{"formula": "Ba2SrGaO", "sg": "P4/mmm, tetragonal", "xc": "r2SCAN+rVV10", "maximum ρλ over the transport axes [×10⁻¹⁶ Ω m²]": 56.3}
{"formula": "Ca2Cu7Al3", "sg": "P2/m, monoclinic", "xc": "r2SCAN", "maximum ρλ over the transport axes [×10⁻¹⁶ Ω m²]": 14.5}